{"formula": "gaseous ScCp2(SiH3)", "case": "name: bis(cyclopentadienyl)(silyl)scandium", "xc": "ωB97X-D3(BJ)", "minimum center–ligand bond length r(Sc–C) [Å]": 2.432, "longest centre–ligand distance r_max(Sc–C) [Å]": 2.446, "Sc–Si interatomic distance [Å]": 2.691, "∠(Cp_cent–Sc–Cp_cent) [degrees]": 141, "minimum Cp–Sc–Si angle [degrees]": 107, "largest Cp(centroid)–Sc–Si angle [degrees]": 111}